Computed values

We ran r²SCAN on the (10-10) surface of V10Si6C [P-31m] (ending in 2 Si over 2 V) and found that its isotropic part of the surface stress tensor (positive for tension) is 4.2 N/m.
We ran r²SCAN with HSE06 band edges on an Y atom occupying a Th lattice site in ThRb₂F₆ [P-62m] (remark: further charges may be stable) and found that its charge-state transition level (−1/0) referenced to the VBM is 2.93 eV and its charge-state transition level (−1/0) under the CBM is 5.79 eV.
We ran r²SCAN+rVV10 on AlPdCaSr [R3m] and found that its formation energy from the elements is -0.47 eV/atom.
When Li on Zn's site in Mg2ZnO3 [Cmc21] is calculated with HSE (remark: further charges may be stable), the charge-state transition level (−1/0) referenced to the VBM is 0.86 eV and the charge-state transition level (−1/0) under the CBM is 3.44 eV.
When the (100) surface of Ti2Fe2RhIrAl2 [P-4m2] (ending in TiFeIrAl over TiFeRhAl) is calculated with r²SCAN, the workfunction is 4.61 eV.
We ran r²SCAN on the (10-10) surface plane of Zn₅Sr [P6/mmm] (SrZn-terminated, with Zn beneath) and found that its workfunction is 2.68 eV.
We ran r²SCAN on the (10-10) surface plane of AlMgAgF₆ [P-31c] (terminated by Mg (out of MgAl), with 2 F, 2 F, Al (out of MgAl) and 2 F beneath) and found that its Δz of surface Mg (positive away from the slab center) is -0.41 angstrom.
We ran r²SCAN with HSE06 band edges on a vacancy on the O sublattice in Y₇LaO₁₂ [C2/c] (site (0.13, 0.36, 0.03), multiplicity 8, Wyckoff letter f) and found that its emission bandwidth at 300 K for hole capture by a center of charge +1 is 0.59 eV.
We ran r²SCAN on the (110) surface of K2NiF4-type Ca2GeO4 [I4/mmm] (ending in half a plane of O over Ca2GeO2, from the bulk band edges) and found that its ionization energy is 6.53 eV.
We ran r²SCAN with HSE06 band edges on an O self-interstitial in bixbyite In₂O₃ [Ia-3] (at the chemical potential limit most favorable to the defect) and found that its defect formation energy at mid-gap is 2.86 eV.
When interstitial O in MgTe2O5 [Pbcn] is calculated with r²SCAN with HSE06 band edges (remark: further charges may be stable), the charge-state transition level (−1/0) referenced to the VBM is 1.21 eV, the charge-state transition level (−1/0) under the CBM is 2.16 eV, the charge-state transition level (−2/−1) referenced to the VBM is 1.41 eV and the charge-state transition level (−2/−1) under the CBM is 1.95 eV.
We ran r²SCAN+rVV10 on the (001) surface plane of CuBiCaSe₃ [P2₁/m] (Se-terminated, with BiSe beneath) and found that its γ_surf is 0.46 J m⁻².
We ran r²SCAN on the (101) surface plane of FeCu₃S₄ [I-42m] (terminated by a half-occupied layer of Cu, with S, Cu, S and Fe beneath) and found that its isotropic part of the surface stress tensor (positive for tension) is -0.1 N/m.
We ran r²SCAN on a dilute O atom occupying a B lattice site in CuAl2-type Cr₂B (remark: with a chemical potential of -0.85 eV for the replaced atom) and found that its solution energy E_sol (elemental solute reference) is 0.30 eV.
We ran r²SCAN with HSE06 band edges on a Mg-on-Na antisite in MgNa₆S₄ [P6₃mc] (Wyckoff position 6c at (0.15, 0.85, 0), growth conditions giving the defect its lowest formation energy) and found that its ΔEf(q = +1) with the Fermi energy at the VBM is -2.45 eV, its ΔEf(q = 0) with the Fermi energy at the VBM is 1.04 eV and its ΔEf(q = -1) with the Fermi energy at the VBM is 5.21 eV.
We ran PBE0 on a pair made of a B atom occupying an Al lattice site and a Li atom occupying an Al lattice site in AlN and found that its charge-state transition level (−1/0) referenced to the VBM is 1.53 eV and its charge-state transition level (−2/−1) referenced to the VBM is 2.46 eV.
When the (100) surface plane of K₂IrNH₃Cl₅ [Pnma] (H-terminated, with NH₂ (out of NH₂Cl), Cl (out of NH₂Cl) and IrCl₂ beneath) is calculated with r²SCAN, the Δz of surface H (positive away from the slab center) is 0.06 angstrom.
We ran r²SCAN on a statistically disordered mixed crystal of Er₀.₂₅Gd₀.₇₅VO₄ [I4₁/amd] and found that its ΔH_mix is 1.4 meV/atom, its mixing enthalpy interaction parameter is 0.045 eV per shared site, its net spin magnetization excluding the 4f moments of erbium is 0.00 μB per atom, its D_calc is 5.61 g/cm^3 and its relative volume deviation from Vegard's law is 0.0 %.
When an electron trapped by its own lattice distortion in Zn₂MgS₃ [Imm2] is calculated with r²SCAN (remark: no self-trapped carrier was found), the polaron stabilization energy is 0.00 eV.
We ran r²SCAN with HSE06 band edges on Zn vacancy in ZnAs [Pbca] (remark: further charges may be stable) and found that its charge-state transition level (−1/0) referenced to the VBM is 0.01 eV, its charge-state transition level (−1/0) under the CBM is 0.90 eV, its charge-state transition level (−2/−1) referenced to the VBM is 0.03 eV and its charge-state transition level (−2/−1) under the CBM is 0.87 eV.
When the (001) surface of Ca2Fe7O11 [C2/m] (ending in CaO over O and Fe, from the bulk band edges) is calculated with r²SCAN, the electron affinity is 2.12 eV.
When the (101) surface plane of WGe₂ [I4/mmm] (Ge-terminated, with W beneath) is calculated with r²SCAN, the workfunction is 4.93 eV.
We ran r²SCAN on the (103) surface of Ca4P2O [I4/mmm] (ending in half a plane of Ca over P, from the bulk band edges) and found that its ionization energy is 2.12 eV.
When diffusion of interstitial Se in Cd₄Te₃Se [P-43m] (path: the easiest) is calculated with r²SCAN+rVV10 on a learned potential's paths, the migration energy ΔEm is 0.56 eV.